Q: What does r2SCAN+rVV10 give for cubic cesium hexachlorotitanate [Fm-3m]?
A: The conduction-band effective mass is 4.30 m0.

Task: estimate the r2SCAN+U result for cubic FeK2NpO6 [Fm-3m].
Answer: number of electrons in occupied 3p states per K atom 6.0, centre of gravity of the occupied K 3p states with respect to the top of the valence band -11.48 eV, number of electrons in occupied 3d states per Fe atom 5.6, centre of gravity of the occupied Fe 3d states with respect to the top of the valence band -5.90 eV, number of electrons in occupied 6d states per Np atom 1.8 and centre of gravity of the occupied Np 6d states with respect to the top of the valence band -3.39 eV

Q: What does r2SCAN+U give for orthorhombic nickel(II) carbonate [Pnma]?
A: The average atomic basin volume of nickel from Bader analysis is 8.9 Å3, the average atomic basin volume of carbon from Bader analysis is 2.8 Å3 and the average atomic basin volume of oxygen from Bader analysis is 11.7 Å3.

Task: estimate the r2SCAN+rVV10 result for rhombohedral BaBr6Na2Pb [R3].
Answer: average atomic basin volume of sodium from Bader analysis 9.4 Å3, average atomic basin volume of barium from Bader analysis 29.2 Å3, average atomic basin volume of lead from Bader analysis 26.5 Å3 and average atomic basin volume of bromine from Bader analysis 42.6 Å3

Q: What does r2SCAN give for rhombohedral GeRh3Y2 [R-3m]?
A: The electric field gradient Vzz at Y is 2.98 ×10²¹ V/m², the electric field gradient asymmetry η at the yttrium nucleus is 0.00, the electric field gradient Vzz at Rh is 8.77 ×10²¹ V/m², the electric field gradient asymmetry η at the rhodium nucleus is 0.79, the electric field gradient Vzz at Ge is -6.56 ×10²¹ V/m² and the electric field gradient asymmetry η at the germanium nucleus is 0.00.

Q: What does r2SCAN give for ScCo2RuB [P4/mmm]?
A: The electric field gradient Vzz at B is -0.10 ×10²¹ V/m², the electric field gradient asymmetry η at the boron nucleus is 0.00, the B quadrupolar coupling magnitude is 0.098 MHz and the max. NQR freq. (B) is 0.049 MHz.

Q: What does r2SCAN give for tetragonal BaIn2Pt2 [I4/mmm]?
A: The density is 9.95 g cm⁻³.

Task: estimate the r2SCAN result for monoclinic Ag2BiLaS4 [P2/m].
Answer: hull distance 59 meV per atom, cohesive energy per atom 3.90 eV atom⁻¹, density 6.28 g cm⁻³ and energy of formation including the spin-orbit interaction -0.884 eV atom⁻¹

Q: What does r2SCAN give for EuPt4Ge12 [Im-3]?
A: The Eu 5d contribution to N(EF) in states per eV per Eu atom is 0.32, the Eu 4f contribution to N(EF) in states per eV per Eu atom is 0.64, the Pt 5d contribution to N(EF) in states per eV per Pt atom is 0.15, the Ge 4s contribution to N(EF) in states per eV per Ge atom is 0.040 and the Ge 4p contribution to N(EF) in states per eV per Ge atom is 0.54.

Task: estimate the HSE06 result for tetragonal Ba2CuO6Te [I4/mmm].
Answer: computed minimum vertical gap between the valence and conduction bands 3.09 eV and computed band-gap energy (incl. SOC) 2.95 eV

Q: What does r2SCAN give for Zr3Ag2Al7 [R-3m]?
A: The L* (CIELAB colour) is 79, the a* value is -1, the CIE b* is 0.00 and the C* is 1.

Task: estimate the r2SCAN result for monoclinic Na3Pu2S6Sc [C2/m].
Answer: mean atomic volume 23 Å^3/atom